Experiment gives Si (Fd-3m) a band gap of 1.12 eV (adamantine, 300 K). When diamond cubic Si (Fd-3m) is calculated with PBE0, the calculated band gap is 1.89 eV. Measurements on InSb (F-43m) find a band gap of 0.18 eV (zincblende, 298 K). When indium antimonide-I is calculated with DFT-HSE06, the calculated band gap is 0.24 eV.